Calculated properties

At the r²SCAN+rVV10 level, an uncharged 180° domain wall in the SnS-prototype GeSe monolayer (at +4% strain along the armchair axis with the other axis held, started on a row with an upper metal, two walls per 6 cells) (remark: not checked against measurements; the wall may be at a saddle, and functionals differ widely) shows a wall energy (negative if stripes are preferred) of 203.43 meV/Å and a peak polar displacement between the walls as a share of the uniform layer's of 1.07.
According to LDA, an uncharged 180° domain wall in an SnS-type monolayer of Pb2STe (Pb and S above, Pb and Te below) (started on a row with a lower metal, two walls per 6 cells) (remark: not checked against measurements; the wall may be at a saddle, and functionals differ widely) has a wall energy (negative if stripes are preferred) of 13.44 meV/Å and a peak polar displacement between the walls as a share of the uniform layer's of 1.02.
According to r²SCAN+rVV10, an uncharged 180° domain wall in an SnS-type monolayer of Sn2SeTe (Sn and Se above, Sn and Te below) (started on a row with a lower metal, two walls per 6 cells) (remark: not checked against measurements; the wall may be at a saddle, and functionals differ widely) has a wall energy (negative if stripes are preferred) of 38.67 meV/Å and a peak polar displacement between the walls as a share of the uniform layer's of 0.91.
At the r²SCAN+rVV10 level, an uncharged 180° domain wall in an NbOI2-type monolayer of NbOFCl (Cl and F on alternate bridges, with the metals paired across Cl) (started within a pair of chains, two walls per 4 cells) (remark: not checked against measurements; the wall may be at a saddle, and functionals differ widely) shows a wall energy (negative if stripes are preferred) of -1.07 meV/Å, a wall width (from the steepest gradient between rows) of 2.8 Å and a peak polar displacement between the walls as a share of the uniform layer's of 1.02.
At the r²SCAN+rVV10 level, an uncharged 180° domain wall in a CuInP2S6-type monolayer of CuAlP2Se6 (started between two rows of mobile ions, two walls per 4 cells) (remark: not checked against measurements; the wall may be at a saddle, and functionals differ widely) shows a wall energy (negative if stripes are preferred) of -14.28 meV/Å, a wall width (from the steepest gradient between rows) of 5.2 Å and a peak polar displacement between the walls as a share of the uniform layer's of 1.06.
At the r²SCAN+rVV10 level, an uncharged 180° domain wall in the NbOI2-prototype TiOI2 monolayer (started between two chains, two walls per 2 cells) (remark: not checked against measurements; the wall may be at a saddle, and functionals differ widely) shows a wall energy (negative if stripes are preferred) of 0.35 meV/Å and a peak polar displacement between the walls as a share of the uniform layer's of 1.
According to r²SCAN+rVV10, an uncharged 180° domain wall in a CuInP2S6-type monolayer of CuSbP2Se6 (started between two rows of mobile ions, two walls per 4 cells) (remark: not checked against measurements; the wall may be at a saddle, and functionals differ widely) has a wall energy (negative if stripes are preferred) of -1.43 meV/Å, a wall width (from the steepest gradient between rows) of 6.0 Å and a peak polar displacement between the walls as a share of the uniform layer's of 0.97.
At the PBEsol level, an uncharged 180° domain wall in an NbOI2-type monolayer of NbOClBr (Cl and Br on alternate bridges, with the metals paired across Cl) (started between two pairs of chains, two walls per 4 cells) (remark: not checked against measurements; the wall may be at a saddle, and functionals differ widely) shows a wall energy (negative if stripes are preferred) of 0.26 meV/Å, a wall width (from the steepest gradient between rows) of 4.0 Å and a peak polar displacement between the walls as a share of the uniform layer's of 1.